1. Pb4Sb2O (space group I4/mmm): PBEsol ΔHf -0.26 eV per atom
2. Na2AgF4 (space group Cmmm): PBEsol ΔHf -2.05 eV per atom
3. N8 Si3 Zr3 (space group No. 174): BLYP (remark: doubtful: it includes the strain energy of another functional's geometry) ΔHf -1.27 eV per atom
4. ordered W₀.₅Mo₀.₅Te₂ (space group No. 187): revPBE (remark: doubtful: it includes the strain energy of another functional's geometry) ΔHf -0.16 eV per atom
5. VSnTe4 (space group P-3m1): PBE+D3(BJ) ΔHf -0.15 eV per atom
6. ordered ZnTe₀.₂₅Se₀.₇₅ (space group No. 215): PBEsol+D3 ΔHf -0.46 eV per atom
7. Br1 I2 In3 (space group No. 187): PET-OMAD-S (machine-learned potential) ΔHf -0.55 eV per atom
8. S6 Se2 Sn3 V1 (space group No. 10): LDA (remark: doubtful: it includes the strain energy of another functional's geometry) ΔHf -0.57 eV per atom